{"formula": "K2AgBi", "sg": "#63", "case": "+1.5% uniaxial deformation along [100], cell otherwise fixed", "xc": "DFT (PBEsol)", "electron effective mass [m_e]": 0.16}
{"formula": "Zn4SnSiO8", "sg": "F-43m", "xc": "DFT (PBEsol)", "electron effective mass [m_e]": 0.23}
{"formula": "GeBi3SbTe7", "sg": "#156", "case": "-2.25% biaxial strain parallel to (0001), zero out-of-plane strain", "xc": "rVV10", "electron effective mass [m_e]": 0.11}
{"formula": "As2Sn2O7", "sg": "#227", "xc": "DFT (PBEsol)", "remark": "doubtful", "electron effective mass [m_e]": 0.39}
{"formula": "CdF2", "case": "sheet, uniaxially strained by +1.6% along a shortest lattice vector", "xc": "r2SCAN meta-GGA", "electron effective mass [m_e]": 0.54}
{"formula": "ScBi2GaO6", "sg": "R3", "xc": "LAK", "electron effective mass [m_e]": 0.60}
{"formula": "InI", "sg": "Cmcm", "case": "+1.6% uniaxial strain along [010], other dimensions held", "xc": "DFT (PBEsol)", "electron effective mass [m_e]": 0.18}
{"formula": "Ba2SrTi3O9", "sg": "#99", "case": "(001) biaxial strain, ε = -1.2%", "xc": "DFT (PBEsol)", "electron effective mass [m_e]": 0.57}
{"formula": "Mg5Se2Te3", "sg": "#8", "xc": "r2SCAN meta-GGA", "electron effective mass [m_e]": 0.21}
{"formula": "Al2CS", "sg": "P3m1", "case": "-1.6% biaxial strain in the (11-20) plane", "xc": "PBEsol+D3", "remark": "doubtful: the k-points may have missed a band edge, or a crossing of bands", "electron effective mass [m_e]": 0.36}
{"formula": "Mg2InGa3O8", "sg": "#166", "case": "(0001) biaxial strain, ε = +0.8%", "xc": "r2SCAN meta-GGA", "electron effective mass [m_e]": 0.29}
{"formula": "TiSiO4", "sg": "#216", "xc": "LDA+U", "remark": "doubtful", "electron effective mass [m_e]": 5.19}